Crystal & Space group & Method & Remark & Minimum distance between any two atoms [angstrom] \\
\hline
Ag3Cu4 & Cm & r2SCAN meta-GGA & - & 2.469 \\
BeHg₄Te₅ & Cm & HSE06 hybrid DFT & - & 2.441 \\
CsZnBr3 & C2/m & HSE06 hybrid DFT & - & 2.376 \\
Cu2HfS3 & P21/m & HSE06 hybrid DFT & - & 2.260 \\
AuCrPd₃ & C2/c & DFT (PBEsol) & not the ground state & 2.723 \\
Ti4Ta4W3 & C2/m & r2SCAN meta-GGA & - & 2.693 \\
AlAs₄BGa₂ & Cm & HSE06 hybrid DFT & - & 2.085 \\
Sr₃V₂O₈ (strontium orthovanadate) & C2 & DFT (PBEsol) & - & 1.694 \\
IO₅Sr₂ & C2 & r2SCAN meta-GGA & - & 1.834 \\
CsZnI3 & C2/m & DFT (PBEsol) & - & 2.564 \\
BiCuO₃ & P2₁/c & HSE06 hybrid DFT & - & 1.792 \\
Se₄VZr & P2₁ & DFT (PBEsol) & - & 2.435 \\